Calculated properties

formula & case & theory & result \\
\hline
Si$_{0.5}$Ge$_{0.5}$(100) (2×1), H-capped on every dimer atom, with 13.1 nm⁻² of extra O added & recoil ejection of H from the surface, PKA: outermost H with 1 H–O bond to the surface, E$_{PKA}$ = 6.822 eV, direction: outward normal, cell: 1.22 nm², temperature: 0 K, one trajectory & r2SCAN molecular dynamics & site-projected magnetic moment of the H (atomic spheres) at 1.53 fs 0.00 Bohr magnetons; site-projected magnetic moment of the H (atomic spheres) at 3.34 fs 0.00 Bohr magnetons; site-projected magnetic moment of the H (atomic spheres) at 6.22 fs 0.22 Bohr magnetons; site-projected magnetic moment of the H (atomic spheres) at 12.96 fs 0.36 Bohr magnetons \\
slab of Si(100)-(2×1) with each dimer atom capped by one H and HF subsequently added at an areal density of 2.5 nm⁻² & recoil ejection of H from the surface, 3.707 eV primary knock-on atom H, 0.31 Å deeper than the outermost atom, 1 H–Si bond to the slab, directed along the normal toward vacuum, 1.18 nm² cell, 0 K, one simulation & r2SCAN molecular dynamics & site-projected magnetic moment of the H (atomic spheres) at 2.14 fs 0.00 Bohr magnetons; site-projected magnetic moment of the H (atomic spheres) at 4.96 fs 0.00 Bohr magnetons; site-projected magnetic moment of the H (atomic spheres) at 9.24 fs 0.32 Bohr magnetons; site-projected magnetic moment of the H (atomic spheres) at 15.34 fs 0.36 Bohr magnetons \\